Computed values

[DFT-PBEsol] Mg2Pb3S3Se2 in #166, (11-20) facet, t_film = 4.0 Å: surface energy = 0.3 J/m²
[DFT-HSE06] Ta2Ti2Zn in #69, (010) facet, t_film = 6.5 Å: work function = 4.5 eV
[r2SCAN+rVV10] Br2I2Pt in #12, Te_{Br}, 1 of 10 replaced: net spin moment of the cell = 1 μB, largest spin moment on one atom = 0.494 μB
[DFT-HSE06] NiPt2Si3Ti3 in #156, (11-20) facet, t_film = 4.1 Å: calculated band gap = 0.4 eV